Calculated properties

Q: What does PBEsol give for Ta impurity at the Σ5 (310)[001] symmetric tilt grain boundary in face-centered cubic Ir (1 solute atom per 0.94 nm²) (remark: the same calculation in r2SCAN missed its lab check)?
A: The solute binding energy at the most stable site relative to a substitutional site in bulk Ir, negative if bound is -0.33 eV.

Q: What does PBEsol give for manganese at the coincidence-lattice interface of iridium (111) with the nitrogen-terminated (111) face of TiN (one impurity atom per 1.02 nm², near-coincidence match of 16:13 surface cells, in-plane rotation 13.9°, misfit accommodated by straining TiN 0.8% and 0.8%) (remark: not checked against measurements; an idealized interface, with no sites tried inside the TiN)?
A: The solute binding energy at the most stable site relative to a substitutional site in bulk Ir, negative if bound is -1.02 eV.

Q: What does r2SCAN give for Ti segregant at the N-terminated Ir(111)/WC-type TaN(0001) coincidence interface (one impurity atom per 1.02 nm², near-coincidence match of 16:13 surface cells, in-plane rotation 13.9°, misfit accommodated by straining TaN 2.7% and 2.7%) (remark: not checked against measurements; an idealized interface, with no sites tried inside the TaN)?
A: The solute binding energy at the most stable site relative to a substitutional site in bulk Ir, negative if bound is -1.13 eV.